formula, symmetry, system, theory, result
CoNiSi4, P4/mmm, "(101) surface, 9.2 Å film", DFT-PBEsol, mean distance to the closest neighbouring atom 2.288 Å; extent of the slab's atomic coordinates along the surface normal 7.616 Å; minimum distance between any two atoms 2.261 Å
BaRhAgAs2, I-4m2, "(100) surface, 4.4 Å film", DFT-PBE, mean distance to the closest neighbouring atom 2.589 Å; extent of the slab's atomic coordinates along the surface normal 4.634 Å; minimum distance between any two atoms 2.400 Å
molybdenum carbide MoC, F-43m, "(110)-oriented surface, thickness t = 8.2 Å", DFT-PBEsol, mean distance to the closest neighbouring atom 1.958 Å; extent of the slab's atomic coordinates along the surface normal 6.933 Å; minimum distance between any two atoms 1.915 Å
CsCl-type FeRh (110) surface, -, thickness t = 6.4 Å, DFT-PBE, mean distance to the closest neighbouring atom 2.567 Å; extent of the slab's atomic coordinates along the surface normal 4.320 Å; minimum distance between any two atoms 2.526 Å
Ge1 Hg1 Sb2 (11-20) surface, R3m, thickness t = 9.0 Å, DFT-PBEsol, mean distance to the closest neighbouring atom 2.655 Å; extent of the slab's atomic coordinates along the surface normal 7.936 Å; minimum distance between any two atoms 2.571 Å
iron palladium silicide FePdSi4, R-3m, "(11-20)-oriented surface, thickness t = 5.6 Å", DFT-PBEsol, mean distance to the closest neighbouring atom 2.298 Å; extent of the slab's atomic coordinates along the surface normal 3.896 Å; minimum distance between any two atoms 2.261 Å
Ni2MnGa, I4/mmm, "(100) surface, 5.6 Å film", DFT-PBEsol, mean distance to the closest neighbouring atom 2.440 Å; extent of the slab's atomic coordinates along the surface normal 3.951 Å; minimum distance between any two atoms 2.362 Å
CrTaSe4, Pmn21, "sheet, 2 layers", rev-vdW-DF2, mean distance to the closest neighbouring atom 2.519 Å; vertical distance between the top and bottom atoms 9.495 Å; mean interlayer d-spacing 6.246 Å